Crystal  Space group  Case  Method  Remark  top zone-centre optical mode [cm-1]
LiPF6  R-3  +2% biaxial strain in the (0001) plane  GGA-PBE  without LO-TO splitting  769
TaCu  R-3m  -  EAM (force field)  without LO-TO splitting  237
Sr2CoMnO5  P4/mmm  -  MACE-MPA-0 (machine-learned potential)  without LO-TO splitting  574
MgLa2S4  Fd-3m  -  GGA-PBEsol  without LO-TO splitting  297
SnGeSb4Te8  P1  -  SevenNet-l3i5+D3(BJ) (machine-learned potential)  without LO-TO splitting  148
AuMn  Pm-3m  -  GGA-PBEsol  not the ground state; without LO-TO splitting  179
K2NiF4-type Ba2SnO4  -  -  GGA-PBE  without LO-TO splitting  557
GaSe  -  sheet, +2.4% biaxial strain in its plane  AM05  without LO-TO splitting  295